Task: estimate the r2SCAN meta-GGA result for ordered Ta$_{0.5}$Nb$_{0.5}$W$_{0.5}$Mo$_{1.5}$ [Pm, no. 6] (using the TaNbWRu$_{3}$ cell parameters).
Answer: average nearest-neighbor distance ⟨d$_{NN}$⟩ 2.703 Å and mean distance between the Mo site and its first-shell neighbors 2.879 Å

Q: What does r2SCAN meta-GGA give for TiPdPb [F-43m] (on the lattice of TiPdSn)?
A: The average nearest-neighbor distance ⟨d$_{NN}$⟩ is 2.674 Å and the average of the 4 shortest interatomic distances from the Pb site is 2.674 Å.

Task: estimate the GGA-PBEsol result for ZnZrF$_{6}$ [R$\bar{3}$, no. 148] (+1.6% [0001] uniaxial strain, lateral dimensions fixed).
Answer: average nearest-neighbor distance ⟨d$_{NN}$⟩ 2.013 Å, shortest center-to-vertex distance in the Zr coordination polyhedron 2.011 Å and maximum first-shell Zr–neighbour separation r$_{max}$ 2.011 Å

Task: estimate the r2SCAN meta-GGA result for B$_{2}$AsSb [P$\bar{4}$m2, no. 115] ([100]–[001] shear strain: +4.5%).
Answer: average nearest-neighbor distance ⟨d$_{NN}$⟩ 2.127 Å, shortest center-to-vertex distance in the As coordination polyhedron 2.089 Å and maximum first-shell As–neighbour separation r$_{max}$ 2.152 Å